1. clean Si(001)-2×1, strained by −1.5% in its plane, reaction Sb (adatom) + Si (top layer) → Sb (top layer) + Si (adatom) (incorporation of an adatom), 2.29 nm² cell: r²SCAN+rVV10 (remark: not checked against measurements) energy of incorporation, negative when favorable -0.34 eV